Simulation summary

K3CeSn2Se6 (C2/m) | r2SCAN+rVV10 | spectral width of the indefinite-permittivity range 0.14 eV | average interband dielectric loss factor ε″ over the 800–2500 nm band 4.9
Rb₂Na₃TlI₆ (C2/m, monoclinic) | r2SCAN+rVV10 | main component Vzz of the EFG tensor at Rb -1.92 ×10²¹ V/m² | Rb-site field-gradient asymmetry parameter 0.15 | abs(CQ) for Rb 6.20 MHz | maximum rubidium nuclear quadrupole resonance (NQR) frequency 3.11 MHz | main component Vzz of the EFG tensor at Tl -3.26 ×10²¹ V/m² | Tl-site field-gradient asymmetry parameter 0.19
Ba₂SrCaSb₂O (Immm, orthorhombic) | r2SCAN+rVV10 | modulus of elasticity in shear 28.3 GPa | elastic modulus 70.0 GPa | lateral contraction ratio ν 0.24 | crystallographic density Dx 5.00 g cm⁻³ | bulk modulus (K) 44.1 GPa | Ranganathan–Ostoja-Starzewski anisotropy index 0.54
SrCaCuSi₃ (Fmmm, orthorhombic) | r²SCAN | Sr 4d partial density of states at the Fermi level per eV per Sr atom 0.14 | Ca 3d partial density of states at the Fermi level per eV per Ca atom 0.16 | Cu 3d partial density of states at the Fermi level per eV per Cu atom 0.036 | Si 3p partial density of states at the Fermi level per eV per Si atom 0.14
SrCa₂Sn₃Te₆ (C2/m, monoclinic) | r2SCAN+rVV10 | me* 0.31 m₀
In₈GaSn₆ (R3̄, rhombohedral) | r²SCAN | real permittivity ε′ at 633 nm -37 | Im(ε) at 633 nm 30
Y₁₀SiSb₅ (Pmc2₁, orthorhombic) | r2SCAN+rVV10 | cell volume per atom 27.4 Å3/atom
Ti₂Co₅GaB₂ (P4/mbm, tetragonal) | r²SCAN | N(EF) 0.40 per eV per atom
La₆Co₂Pt (P3̄1m, trigonal) | r2SCAN+rVV10 | modulus of elasticity in shear 7.0 GPa | elastic modulus 18.9 GPa | lateral contraction ratio ν 0.36 | crystallographic density Dx 6.57 g cm⁻³ | bulk modulus (K) 21.2 GPa | Ranganathan–Ostoja-Starzewski anisotropy index 5.4
Sr₂Cu₂HfS₅ (C2/m, monoclinic) | r²SCAN | C46 8.5 GPa
C₈H₁₂Ag₂N₄O₆S (C2/c, monoclinic) | r2SCAN+rVV10 | main component Vzz of the EFG tensor at Ag -19.3 ×10²¹ V/m² | Ag-site field-gradient asymmetry parameter 0.72 | main component Vzz of the EFG tensor at S 0.31 ×10²¹ V/m² | S-site field-gradient asymmetry parameter 0.89 | abs(CQ) for S 0.520 MHz | maximum sulfur nuclear quadrupole resonance (NQR) frequency 0.292 MHz
Eu₄OBr₆ (P6₃mc, hexagonal) | r2SCAN+rVV10 | avg. Bader charge (Eu) 1.53 e | avg. Bader charge (O) -1.43 e | avg. Bader charge (Br) -0.79 e